Simulation summary

A freestanding 0.75-nm-diameter nanowire oriented along the [100] direction of titanium disilicide (space group Fddd, no. 70) (a < b < c setting, 15 atoms per wire unit cell, composition Ti5Si10, T = 300 K, transport along the wire axis) was studied in r2SCAN (remark: not checked against measurements; partly reconstructed from the ideal cut), where its ballistic conductance equals 1.98 G₀, its area-normalized ballistic conductance equals 0.350 ×10¹⁵ S/m², its Sharvin conductance per unit area relative to the bulk value equals 0.523 and its relative conductivity σ/σ_bulk (constant-τ approximation, same τ for both) equals 0.260.

Within RPBE on rescaled r²SCAN geometries, a free-standing 0.62 nm diameter [001] nanowire of RhSi (space group Pnma) (14 atoms per repeat, as Rh7Si7, 300 K, current along the wire) (remark: not checked against measurements) is found to have a ballistic conductance of 1.03 G₀, an area-normalized ballistic conductance of 0.260 ×10¹⁵ S/m², a Sharvin conductance per unit area relative to the bulk value of 1.14 and a relative conductivity σ/σ_bulk (constant-τ approximation, same τ for both) of 1.59.